{"formula": "SrCa3Si2", "sg": "Pmc21", "case": "electrons", "xc": "r2SCAN + spin-orbit coupling", "remark": "The undoped crystal's own electrons and holes change the coefficient by 10 μV/K or more up to 10¹⁹ per cm³ at 900 K, and the second set's often at heavier doping and lower temperature too. Those values hang on the gap, and on giving electrons and holes the same relaxation time. r2SCAN usually makes a gap too narrow. HSE06 gives these bands a gap of 0.81 eV", "thermoelectric power (TEP) at 900 K with doping of 1e+18 per cubic centimetre [μV K⁻¹]": -315, "thermoelectric power (TEP) at 900 K with doping of 1e+19 per cubic centimetre [μV K⁻¹]": -352, "thermoelectric power (TEP) at 900 K with doping of 1e+20 per cubic centimetre [μV K⁻¹]": -202, "thermoelectric power (TEP) at 900 K with doping of 1e+21 per cubic centimetre [μV K⁻¹]": -106}
{"formula": "ReO3-type aluminum fluoride", "case": "valence-band holes", "xc": "HSE06 + spin-orbit coupling", "thermoelectric power (TEP) at 900 K with doping of 1e+18 per cubic centimetre [μV K⁻¹]": 892, "thermoelectric power (TEP) at 900 K with doping of 1e+19 per cubic centimetre [μV K⁻¹]": 694, "thermoelectric power (TEP) at 900 K with doping of 1e+20 per cubic centimetre [μV K⁻¹]": 496, "thermoelectric power (TEP) at 900 K with doping of 1e+21 per cubic centimetre [μV K⁻¹]": 298}
{"formula": "antimony pentoxide (Sb2O5)", "sg": "C2/c, no. 15", "case": "valence-band holes", "xc": "r2SCAN + spin-orbit coupling", "remark": "The undoped crystal's own electrons and holes change the coefficient by 10 μV/K or more up to 10¹⁸ per cm³ at 900 K, and the second set's often at heavier doping and lower temperature too. Those values hang on the gap, and on giving electrons and holes the same relaxation time. r2SCAN usually makes a gap too narrow. HSE06 gives these bands a gap of 2.34 eV", "thermoelectric power (TEP) at 900 K with doping of 1e+18 per cubic centimetre [μV K⁻¹]": 796, "thermoelectric power (TEP) at 900 K with doping of 1e+19 per cubic centimetre [μV K⁻¹]": 691, "thermoelectric power (TEP) at 900 K with doping of 1e+20 per cubic centimetre [μV K⁻¹]": 494, "thermoelectric power (TEP) at 900 K with doping of 1e+21 per cubic centimetre [μV K⁻¹]": 298}
{"formula": "F6H6O2Zr", "sg": "C2/c, no. 15", "case": "valence-band holes", "xc": "HSE06 + spin-orbit coupling", "remark": "The holes are so heavy that they may hop rather than move in bands, which the calculation assumes", "thermoelectric power (TEP) at 900 K with doping of 1e+18 per cubic centimetre [μV K⁻¹]": 890, "thermoelectric power (TEP) at 900 K with doping of 1e+19 per cubic centimetre [μV K⁻¹]": 692, "thermoelectric power (TEP) at 900 K with doping of 1e+20 per cubic centimetre [μV K⁻¹]": 494, "thermoelectric power (TEP) at 900 K with doping of 1e+21 per cubic centimetre [μV K⁻¹]": 294}